F/a-Al2O3 at 7.2 F atoms nm⁻², F atom (bonded to W; one of 3 alike) of intact adsorbed WF6, coverage 0.90 × 10¹⁴ cm⁻²; r2SCAN ΔSCF on r2SCAN+rVV10 geometries (remark: not checked against measurements; one small patch, and a learned potential made the glass; the surface is metastable, as it has a lower form; a bond of the surface opens; less sure, as electrons probably drifted into a level that the hole pulls down); F 1s XPS chemical shift referenced to the F atom bonded to W in the free WF6 molecule: -0.99 eV; final-state component ΔE_final of the F 1s shift from F bonded to W in WF6 gas: -1.06 eV
adsorbate-free Ru (0001) facet, F atom (bonded to Mo, and to Ru of the surface; F-Mo 1.98 Å, F-surface Ru 2.15 Å; one of 3 alike) of intact adsorbed MoF6, coverage 0.99 × 10¹⁴ cm⁻²; RPBE ΔSCF on r2SCAN+rVV10 geometries (remark: not checked against measurements; at best metastable, as a reacted form is lower); BE(F 1s) + Φ(adsorbate-free surface) − BE(F 1s, F bonded to Mo in MoF6 gas): -4.07 eV
hydroxylated monoclinic HfO2(-111), with 2.3 terminal OH and 2.3 bridging OH per nm², F atom (bonded to Si, and to Hf of the surface; one of 2 alike) of intact adsorbed SiF4, coverage 0.76 per nm²; r2SCAN ΔSCF on r2SCAN+rVV10 geometries (remark: not checked against measurements); F 1s XPS chemical shift referenced to the F atom bonded to Si in the free SiF4 molecule: -3.82 eV; F 1s CLS in the initial-state approximation, relative to F bonded to Si in isolated SiF4 molecules: -1.60 eV; final-state component ΔE_final of the F 1s shift from F bonded to Si in SiF4 gas: -2.22 eV
adsorbate-free Mo (110) facet, F atom (bonded to 3 Mo of the surface; one of 2 alike) of reacted XeF2 (split into Xe (on Mo) and 2 × F (on Mo)), coverage 0.89 × 10¹⁴ cm⁻²; PBEsol ΔSCF on r2SCAN+rVV10 geometries (remark: not checked against measurements; other products may be lower); BE(F 1s) + Φ(adsorbate-free surface) − BE(F 1s, F bonded to Xe in XeF2 gas): -1.97 eV
am-SiO2 with a surface OH concentration of 4.1 per nm², F atom (in a molecule with no bond to the surface; bonded to C; F-C 1.36 Å; one of 2 alike) of intact adsorbed hexafluorobutadiene, coverage 0.69 × 10¹⁴ cm⁻²; PBEsol ΔSCF on r2SCAN+rVV10 geometries (remark: not checked against measurements; one small patch, and a learned potential made the glass; the surface is metastable, as it has a lower form); F 1s XPS chemical shift with respect to the F atom of gas-phase C4F6 that is bound to C and lies 1.35 Å from its non-hydrogen neighbour: -0.73 eV
ordered Hf0.5Zr0.5O2 (space group Pc), complex formed by fluorine on the oxygen site and silicon on the hafnium site, polar orthorhombic phase, Hf and Zr in alternate (001) planes, charge +1, on the O site with 2 Hf at 2.04 to 2.13 Å and 1 Zr at 2.17 Å, atom: F with 1 Hf at 2.07 Å, 1 Zr at 2.19 Å and 1 O at 2.63 Å, part of the defect; r2SCAN ΔSCF (remark: such values missed their lab check, which had only other elements); F 1s binding energy minus that of fluorine substituting for oxygen in charge state +1: -0.86 eV; initial-state contribution to the F 1s core-level shift relative to substitutional F on the O site in charge state +1: -0.86 eV; final-state component of the F 1s CLS (vs. F_O with q = +1): 0.00 eV
clean NiAl(110) slab, F atom (bonded to W; F-W 1.88 Å) of intact adsorbed WF6, coverage 1.08 × 10¹⁴ cm⁻²; RPBE ΔSCF on r2SCAN+rVV10 geometries (remark: not checked against measurements; partly dissociated, with a bond stretched by over 18%; may be in another magnetic state; at best metastable, as a reacted form is lower); BE(F 1s) + Φ(adsorbate-free surface) − BE(F 1s, F bonded to W in WF6 gas): -4.68 eV
am-InGaZnO4 with a surface OH concentration of 6.9 per nm², F atom (bonded to Ga of the surface; accepting an H bond from O) of reacted NF3 (split into FNO (with O from the slab, with no bond to the surface), F (on Ga and Zn) and F (on Ga)), coverage 0.86 × 10¹⁴ cm⁻²; HSE06 ΔSCF on r2SCAN+rVV10 geometries (remark: not checked against measurements; one small patch, and a learned potential made the glass; the surface is metastable, as it has a lower form; other products may be lower); F 1s XPS chemical shift referenced to the F atom bonded to N in the free NF3 molecule: -5.69 eV
bare C54-TiSi2(001), F atom (bonded to Si of the surface) of reacted NF3 (split into N (on Si and Ti), F (on Si) and 2 × F (on Ti)), coverage 0.64 per nm²; PBEsol ΔSCF on r2SCAN+rVV10 geometries (remark: not checked against measurements; the thin slab distorts; the surface is metastable, as it has a lower form; other products may be lower); BE(F 1s) + Φ(adsorbate-free surface) − BE(F 1s, F bonded to N in NF3 gas): -5.50 eV
OH/H-terminated Si(100)-(2×1) (one of each per dimer, all OH on the same side of the dimer row), F atom (in C4F5; bonded to C; F-C 1.32 Å; one of 4 alike) of reacted hexafluorobutadiene (split into C4F5 (on Si) and F (on Si)), coverage 0.85 × 10¹⁴ cm⁻²; PBEsol ΔSCF on r2SCAN+rVV10 geometries (remark: not checked against measurements; other products may be lower); F 1s XPS chemical shift with respect to the F atom of gas-phase C4F6 that is bound to C and lies 1.31 Å from its non-hydrogen neighbour: -1.85 eV